Simulation summary

Na incorporated on the Cu sublattice in stannite-type Cu$_2$ZnSiTe$_4$ (substitution level 1/10) was studied in HSE06, where its substitutional energy equals -0.44 eV.
Within HSE06, P incorporated on the C sublattice (next to 3 Hf and 3 Ti) in trigonal TiHf$_2$C$_2$N [P3m1] (substitution level 1/8) is found to have a substitutional energy of 1.03 eV.
Sb incorporated on the Se sublattice (site 2 of 4) in rhombohedral PbCd$_5$Se$_6$ [R3] (substitution level 1/24) was studied in PET-OMat-S+D3(BJ) (machine-learned potential), where its substitutional energy equals 1.56 eV.
Within HSE06, V substituting for Ti in TiMoGe4 [C2/m] (1 in 6) is found to have a substitutional energy of 0.49 eV.
Within HSE06, Mn substituting for Mo (site 2 of 2) in β-MgMoO4 [C2/m] (1 in 4) (remark: doubtful: it includes the strain energy of another functional's geometry) is found to have a substitutional energy of 5.19 eV.
Within r2SCAN+rVV10, Cu incorporated on the Mg sublattice in cubic RbMgCl$_3$ [Pm$\bar{3}$m] (substitution level 1/7) (remark: doubtful: the run may have ended in a false, metastable or unconverged electronic or spin state) is found to have a substitutional energy of 4.93 eV.
Al incorporated on the Hg sublattice (site 1 of 3) in monoclinic CdHgTe$_2$ [Pm] (substitution level 1/6) was studied in r²SCAN, where its substitutional energy equals 0.00 eV.
Ti incorporated on the Mo sublattice in cubic V$_3$Mo [Fm$\bar{3}$m] (substitution level 1/8) was studied in HSE06, where its substitutional energy equals 0.48 eV.
Within PBEsol, Te incorporated on the Sb sublattice (site 3 of 3) in monoclinic In$_2$Ga$_2$AsSb$_3$ [Pm] (substitution level 1/12) is found to have a substitutional energy of -0.02 eV.
Within HSE06, Ga substituting for In (site 1 of 2) in KInCl3 [R3] (1 in 8) (remark: doubtful: it includes the strain energy of another functional's geometry) is found to have a substitutional energy of 0.31 eV.
Mn substituting for Si (next to 3 Ge and 1 Sn) in Sn5Ge4Si3 [P3m1] (1 in 9) was studied in r²SCAN (remark: doubtful), where its substitutional energy equals 0.58 eV.
Nb incorporated on the Ti sublattice in trigonal Hf$_3$TiAs$_4$ [P3m1] (substitution level 1/4) was studied in PBEsol, where its substitutional energy equals 0.99 eV.